{"formula": "Ti6InSb", "sg": "Pm-3", "xc": "r²SCAN", "electrons per atom (filled shells, Sb 5s)": 1.5, "band centre from the Fermi level (filled shells, Sb 5s) [eV]": -10.68, "electrons per atom (filled shells, Sb 5p)": 3.8, "band centre from the Fermi level (filled shells, Sb 5p) [eV]": -4.07}
{"formula": "Cd3In2F8", "sg": "C2/m", "xc": "r²SCAN+rVV10", "volume [Å³ per atom]": 19}
{"formula": "ScNbC", "sg": "Pmmn", "xc": "r²SCAN", "reflectance (450 nm) [%]": 38, "reflectance (550 nm) [%]": 44, "reflectance (633 nm) [%]": 50, "reflectance (650 nm) [%]": 51}
{"formula": "PdAu2", "sg": "R-3m", "xc": "r²SCAN", "interband ε2 (0.5 eV)": 28, "interband ε2 (0.75 eV)": 31, "interband ε2 (1 eV)": 37, "interband ε2 (1.25 eV)": 29, "interband ε2 (1.5 eV)": 21, "interband ε2 (2 eV)": 14}